Calculated properties

- aluminium nitride, (Si(Al)–B(Al)) defect complex, charge 0, spin 1/2, about C1 symmetry, nucleus: B with 3 N at 1.59 Å and 1 Al at 2.46 Å, part of the defect and with the most spin: r2SCAN on HSE06 geometries (remark: in a test radical the isotropic part was over 25% off the all-electron value) isotropic ¹¹B hyperfine coupling constant 134 MHz, axial part b of the boron-11 hyperfine tensor (where A∥ = a + 2b) 34.0 MHz